Q: What does r²SCAN give for Pb2Cu2F15 in P321?
A: The calculated band gap E_g is 0.00 eV.